First-principles data

crystal	space group	method	result
Al3RuNi5Te	P4/nmm	r2SCAN meta-GGA	volume 14.2 Å³ per atom
Sr8O7	Cmme	r²SCAN+rVV10	bulk modulus 77 GPa
PtGe3O8	C2/c	r2SCAN meta-GGA	density 7.84 g/cm³; energy above competing phases 41 meV/atom; cohesive energy 4.82 eV/atom
Cu2Sr8Li2NaSi4Cl5	P2/m	r²SCAN+rVV10	density 3.32 g/cm³; energy above competing phases 25 meV/atom; cohesive energy 3.71 eV/atom; states at Fermi level 0.05 per eV per atom